Simulation summary

SmSc(BO3)2 (R-3) by r2SCAN meta-GGA -> ρ 4.60 g/cm3, energy relative to the most stable decomposition products 13 meV atom⁻¹
TlNbOCl4 (C2) by r2SCAN+rVV10 -> ρ 4.53 g/cm3, energy relative to the most stable decomposition products -9 meV atom⁻¹, cohesive energy per atom 4.26 eV/atom
Li2BaO2 (C2/c) by r2SCAN meta-GGA -> ρ 4.38 g/cm3, cohesive energy per atom 4.39 eV/atom
NaCu2Se2 (I4/mmm) by GGA-PBE -> ρ 5.11 g/cm3, cohesive energy per atom 3.12 eV/atom, electronic density of states at the Fermi level N(EF) 0.57 per eV per atom
CeZr2Mo6 (P-3m1) by GGA-PBE -> ρ 8.78 g/cm3, energy relative to the most stable decomposition products 81 meV atom⁻¹, cohesive energy per atom 6.08 eV/atom, electronic density of states at the Fermi level N(EF) 0.94 per eV per atom
half-Heusler MgCuSb (F-43m) by r2SCAN meta-GGA -> ρ 5.89 g/cm3, energy relative to the most stable decomposition products -52 meV atom⁻¹, cohesive energy per atom 3.05 eV/atom, electronic density of states at the Fermi level N(EF) 0.11 per eV per atom
cubic antiperovskite Ba3SbN by GGA-PBE -> ρ 5.39 g/cm3, energy relative to the most stable decomposition products 58 meV atom⁻¹, cohesive energy per atom 3.54 eV/atom, electronic density of states at the Fermi level N(EF) 0.06 per eV per atom
Cs2Mo3As3 (P-6m2), no spin by r2SCAN+rVV10 -> ρ 5.82 g/cm3, cohesive energy per atom 4.03 eV/atom, electronic density of states at the Fermi level N(EF) 0.355 per eV per atom
LaIrGaSnSi (P4/nmm) by r2SCAN meta-GGA -> ρ 8.59 g/cm3, cohesive energy per atom 5.12 eV/atom, electronic density of states at the Fermi level N(EF) 0.406 per eV per atom
spinel ZnCo2O4 by r2SCAN meta-GGA -> ρ 6.27 g/cm3, energy relative to the most stable decomposition products -73 meV atom⁻¹, cohesive energy per atom 4.68 eV/atom
Ta3Nb2As4 (Cm) by r2SCAN meta-GGA -> ρ 10.16 g/cm3, energy relative to the most stable decomposition products 9 meV atom⁻¹, cohesive energy per atom 6.01 eV/atom, electronic density of states at the Fermi level N(EF) 0.31 per eV per atom
Cd2GeO4 (Ama2) by r2SCAN+rVV10 -> ρ 6.58 g/cm3, cohesive energy per atom 4.17 eV/atom; vs experiment: Cd2GeO4 (olivine, Pnma): density 6.4 g/cm³ (direct density measurement)
RhVO4 (Pnma) by r2SCAN meta-GGA -> ρ 5.02 g/cm3, cohesive energy per atom 5.44 eV/atom
CaV2O6 (C2/m) by r2SCAN meta-GGA -> ρ 3.10 g/cm3, energy relative to the most stable decomposition products -15 meV atom⁻¹, cohesive energy per atom 5.98 eV/atom
BiNpO (P4/nmm) by r2SCAN meta-GGA -> ρ 11.10 g/cm3, energy relative to the most stable decomposition products 51 meV atom⁻¹, cohesive energy per atom 5.26 eV/atom, electronic density of states at the Fermi level N(EF) 0.21 per eV per atom
RhSnTe2 (R-3m) by r2SCAN meta-GGA -> ρ 7.94 g/cm3, cohesive energy per atom 3.50 eV/atom, electronic density of states at the Fermi level N(EF) 0.697 per eV per atom